First-principles data

The reaction In-O + NH3 → In-NH2 + H-O of one molecule with one In-O bond in InGaZnO4 (amorphous) (at one 2.13 Å bond picked as typical, with the attacked In bonded to 5 O, and the leaving O to 1 Ga, 2 Zn and 1 In at angles of 110°, 114° and 116° to the bond, in the product) was studied in r2SCAN+rVV10 (remark: a learned potential made the glass; other bonds change too), where its QTAIM charge of the attacked In center equals 1.86 e, its q_Bader(leaving O) equals -1.29 e, its Bader charge of the nitrogen from the molecule equals -1.45 e and its Bader charge on the transferred H atom equals 0.60 e.